Computed values

LiCa3Cu2As3 (Amm2) by r²SCAN -> largest principal effective mass of holes 0.69 mₑ, energy separation between the highest and second-highest valence bands at the VBM k-point 0.25 eV, minimum interband spacing to the next-higher band over near-edge electron states 0.72 eV, minimum VB1–VB2 splitting over states near the VBM 0.18 eV, average effective mass of the heavier carrier 0.25 mₑ
NiAs-type MgS by r2SCAN+rVV10 -> largest principal effective mass of holes 2.90 mₑ, energy separation between the highest and second-highest valence bands at the VBM k-point 0.00 eV, minimum interband spacing to the next-higher band over near-edge electron states 0.76 eV, minimum VB1–VB2 splitting over states near the VBM 0.00 eV
PbMoO4 (Cmcm) by r²SCAN -> largest principal effective mass of holes 8.37 mₑ, energy separation between the highest and second-highest valence bands at the VBM k-point 0.70 eV, minimum interband spacing to the next-higher band over near-edge electron states 0.08 eV, minimum VB1–VB2 splitting over states near the VBM 0.46 eV
Cd2SbI (P4_12_12) by r2SCAN+rVV10 -> largest principal effective mass of holes 3.11 mₑ, energy separation between the highest and second-highest valence bands at the VBM k-point 0.20 eV, minimum interband spacing to the next-higher band over near-edge electron states 0.98 eV, minimum VB1–VB2 splitting over states near the VBM 0.09 eV, splitting between the spin-up and spin-down conduction band minima 0.00 eV, depth of the highest opposite-spin valence state below the valence band maximum 0.00 eV
Cs2PdI4Br2 (Imm2) by r2SCAN+rVV10 -> largest principal effective mass of holes 1.528 mₑ, energy separation between the highest and second-highest valence bands at the VBM k-point 0.10 eV, largest effective mass of either carrier type along any direction 1.53 mₑ, larger of the electron and hole density-of-states effective masses 1.65 mₑ
Na3SbS4 (I-43m) by r²SCAN -> largest principal effective mass of holes 1.58 mₑ, energy separation between the highest and second-highest valence bands at the VBM k-point 0.00 eV, minimum interband spacing to the next-higher band over near-edge electron states 1.84 eV, minimum VB1–VB2 splitting over states near the VBM 0.00 eV
ordered Sr0.5Ca0.5PbS2 (P4/nmm) by r²SCAN -> largest principal effective mass of holes 31.55 mₑ, energy separation between the highest and second-highest valence bands at the VBM k-point 0.02 eV, minimum interband spacing to the next-higher band over near-edge electron states 0.00 eV, minimum VB1–VB2 splitting over states near the VBM 0.00 eV, splitting between the spin-up and spin-down conduction band minima 0.00 eV, depth of the highest opposite-spin valence state below the valence band maximum 0.00 eV
CaIn2P2 (P63/mmc) by r²SCAN -> largest principal effective mass of holes 0.78 mₑ, energy separation between the highest and second-highest valence bands at the VBM k-point 0.99 eV, minimum interband spacing to the next-higher band over near-edge electron states 0.16 eV, minimum VB1–VB2 splitting over states near the VBM 0.89 eV, average effective mass of the heavier carrier 0.29 mₑ
CaGa2SiO6 (C2) by r²SCAN -> largest principal effective mass of holes 8.68 mₑ, energy separation between the highest and second-highest valence bands at the VBM k-point 0.45 eV, minimum interband spacing to the next-higher band over near-edge electron states 2.87 eV, minimum VB1–VB2 splitting over states near the VBM 0.26 eV, splitting between the spin-up and spin-down conduction band minima 0.00 eV, depth of the highest opposite-spin valence state below the valence band maximum 0.00 eV
Hg3As4O12 (P-31m) by r²SCAN -> largest principal effective mass of holes 2.02 mₑ, energy separation between the highest and second-highest valence bands at the VBM k-point 0.45 eV, minimum interband spacing to the next-higher band over near-edge electron states 2.00 eV, minimum VB1–VB2 splitting over states near the VBM 0.35 eV, splitting between the spin-up and spin-down conduction band minima 0.00 eV, depth of the highest opposite-spin valence state below the valence band maximum 0.00 eV
AgIn2SbBr6 (Fm-3m) by r2SCAN+rVV10 -> largest principal effective mass of holes 0.38 mₑ, energy separation between the highest and second-highest valence bands at the VBM k-point 1.24 eV, minimum interband spacing to the next-higher band over near-edge electron states 1.01 eV, minimum VB1–VB2 splitting over states near the VBM 1.14 eV, largest effective mass of either carrier type along any direction 0.38 mₑ, larger of the electron and hole density-of-states effective masses 0.96 mₑ
AgAuCl4 (C2/c) by r²SCAN -> largest principal effective mass of holes 3.81 mₑ, energy separation between the highest and second-highest valence bands at the VBM k-point 0.22 eV, minimum interband spacing to the next-higher band over near-edge electron states 0.25 eV, minimum VB1–VB2 splitting over states near the VBM 0.12 eV, largest r²SCAN effective mass of either carrier type along any direction 4.25 mₑ, larger of the electron and hole density-of-states effective masses (r2SCAN) 1.82 mₑ
NaMgBi (P4/nmm) by r2SCAN+rVV10 -> largest principal effective mass of holes 1.39 mₑ, energy separation between the highest and second-highest valence bands at the VBM k-point 0.54 eV, minimum interband spacing to the next-higher band over near-edge electron states 0.38 eV, minimum VB1–VB2 splitting over states near the VBM 0.00 eV, average effective mass of the heavier carrier 0.37 mₑ, contrast between electron and hole directions 3.8
Pb2GaTaO6 (R3) by r²SCAN -> largest principal effective mass of holes 0.66 mₑ, energy separation between the highest and second-highest valence bands at the VBM k-point 0.47 eV, minimum interband spacing to the next-higher band over near-edge electron states 0.77 eV, minimum VB1–VB2 splitting over states near the VBM 0.37 eV, splitting between the spin-up and spin-down conduction band minima 0.00 eV, depth of the highest opposite-spin valence state below the valence band maximum 0.00 eV
Cd2SiO4 (I4/mmm) by a calculation of effective masses (r2SCAN on HSE06's structure, without spin-orbit coupling) (remark: or more) -> largest principal effective mass of holes 50 mₑ
In3ICl2 (C2/m) by r2SCAN+rVV10 -> largest principal effective mass of holes 1.89 mₑ, energy separation between the highest and second-highest valence bands at the VBM k-point 1.33 eV, minimum interband spacing to the next-higher band over near-edge electron states 0.33 eV, minimum VB1–VB2 splitting over states near the VBM 0.45 eV, average effective mass of the heavier carrier 0.40 mₑ
Tl2Ge4O9 (P6_3/m) by r²SCAN -> largest principal effective mass of holes 2.68 mₑ, energy separation between the highest and second-highest valence bands at the VBM k-point 0.27 eV, minimum interband spacing to the next-higher band over near-edge electron states 0.76 eV, minimum VB1–VB2 splitting over states near the VBM 0.04 eV, splitting between the spin-up and spin-down conduction band minima 0.00 eV, depth of the highest opposite-spin valence state below the valence band maximum 0.00 eV
Tl3SeI (Cmcm) by r2SCAN+rVV10 -> largest principal effective mass of holes 2.41 mₑ, energy separation between the highest and second-highest valence bands at the VBM k-point 0.16 eV, minimum interband spacing to the next-higher band over near-edge electron states 0.77 eV, minimum VB1–VB2 splitting over states near the VBM 0.00 eV, average effective mass of the heavier carrier 0.29 mₑ
SiSe2 (I-42d) by r2SCAN+rVV10 -> largest principal effective mass of holes 1.15 mₑ, energy separation between the highest and second-highest valence bands at the VBM k-point 0.67 eV, minimum interband spacing to the next-higher band over near-edge electron states 0.00 eV, minimum VB1–VB2 splitting over states near the VBM 0.32 eV
Li6GeBr8 (Fm-3m) by r2SCAN+rVV10 -> largest principal effective mass of holes 1.73 mₑ, energy separation between the highest and second-highest valence bands at the VBM k-point 1.65 eV, minimum interband spacing to the next-higher band over near-edge electron states 0.84 eV, minimum VB1–VB2 splitting over states near the VBM 1.27 eV, splitting between the spin-up and spin-down conduction band minima 0.00 eV, depth of the highest opposite-spin valence state below the valence band maximum 0.00 eV
CsAgPdCl6 (F-43m) by r²SCAN -> largest principal effective mass of holes 0.587 mₑ, energy separation between the highest and second-highest valence bands at the VBM k-point 0.00 eV, largest effective mass of either carrier type along any direction 0.59 mₑ, larger of the electron and hole density-of-states effective masses 5.37 mₑ
PbBiVO5 (P-1) by r²SCAN -> largest principal effective mass of holes 3.91 mₑ, energy separation between the highest and second-highest valence bands at the VBM k-point 0.26 eV, minimum interband spacing to the next-higher band over near-edge electron states 0.07 eV, minimum VB1–VB2 splitting over states near the VBM 0.18 eV
LiMnBi (P4/nmm) by r2SCAN+rVV10 -> largest principal effective mass of holes 1.01 mₑ, energy separation between the highest and second-highest valence bands at the VBM k-point 0.00 eV, minimum interband spacing to the next-higher band over near-edge electron states 0.00 eV, minimum VB1–VB2 splitting over states near the VBM 0.00 eV
Ba2MgTeO6 (Fm-3m) by r²SCAN -> largest principal effective mass of holes 2.12 mₑ, energy separation between the highest and second-highest valence bands at the VBM k-point 0.00 eV, minimum direct CB1–CB2 splitting near the CBM 2.77 eV, minimum VB1–VB2 splitting over states near the VBM 0.00 eV, splitting between the spin-up and spin-down conduction band minima 0.00 eV, depth of the highest opposite-spin valence state below the valence band maximum 0.00 eV